[r2SCAN with HSE06 band edges] Hf5Ge3 on SiGe(110): n-type Schottky barrier = 0.39 eV, p-type Schottky barrier = 0.64 eV
[r2SCAN with HSE06 band edges] VPd2 on top of GaN (10-10) (remark: this method failed its lab check): n-type Schottky barrier = 0.61 eV, p-type Schottky barrier = 2.54 eV